DFT results

When a Hf atom (bonded to 6 O at 1.94 to 2.56 Å; 2.5 Å from the defect's centre; 1.3 Å into the orthorhombic Hf0.5Zr0.5O2 from the interface) at an O vacancy (charge 0; 3.0 Å into the orthorhombic Hf0.5Zr0.5O2 from the interface) in a stack of orthorhombic-phase (100) Hf0.5Zr0.5O2 on top of a-SiO2 is calculated with r2SCAN ΔSCF on HSE06 geometries (remark: atoms' shifts narrowly missed their lab check; one small model of the interface; the alloy is an ordered stand-in; the frozen core made Hf's shifts 21% too large in test molecules), the Hf 4f core-level shift (CLS) referenced to the same atom in the defect-free cell is -0.66 eV.
When a Ga atom (bonded to 4 O at 1.82 to 1.86 Å) (the 2nd highest in coupling of 3 such) in a-InGaZnO4 obtained at a quenching rate of 3 K ps⁻¹ (quenched sample no. 6, free of defects) is calculated with LAK on r2SCAN geometries (remark: such values missed their lab check; a learned potential made the glass; the sign means little, as η is near 1), the ⁷¹Ga QCC (C_Q) is -8.2 MHz.
We ran r2SCAN on r2SCAN+rVV10 geometries on a surface Cu atom (bonded to 9 Cu, and to Si and Br of the adsorbate; 0.1 Å above the adsorbate-free surface's top heavy atom) beside reacted SiH2Br2 (split into BrH2Si (on Cu) and Br (on Cu)) on adsorbate-free Cu(111) (θ = 1.14 nm⁻²) (remark: other products may be lower) and found that its Q_Bader of Cu (ground state) is 0.05 e and its atoms-in-molecules (AIM) charge on Cu with the core vacancy present and its charge counted is 0.57 e.
When a near-interface V_O–H defect in the Al2O3/GaN(0001) stack (a-Al2O3/GaN(0001) Ga-face, interface 1, 4.8 Å into the a-Al2O3) is calculated with HSE06 (remark: one site in one model; the passivant doesn't stay bonded at the defect), the integrated spin density in charge state +3 is 0.00 μ_B, the d(H–O), shortest bond of the H atom, q = +3 is 0.997 Å and the partial charge of the hydrogen atom from intrinsic atomic orbitals, charge state +3 is 0.38 e.